Calculations on an individual tantalum atom adsorbed on the (111) surface of platinum under an equibiaxial compressive strain of 1.5% with r²SCAN+rVV10 (remark: the program warned about an electronic state) yield a d$_{min}$(adatom–Pt) at the lowest-energy adsorption site of 2.36 Å, a vertical adatom height in the most favourable adsorption site, referenced to the clean surface's outermost atom of 1.76 Å, a net atomic charge from Bader analysis at the most stable site of 1.43 e, an adatom local spin magnetic moment, magnitude, by Hirshfeld analysis at the energetically most favourable site of 0.00 Bohr magnetons and a hcp-hollow energy minus fcc-hollow energy of 0.038 eV.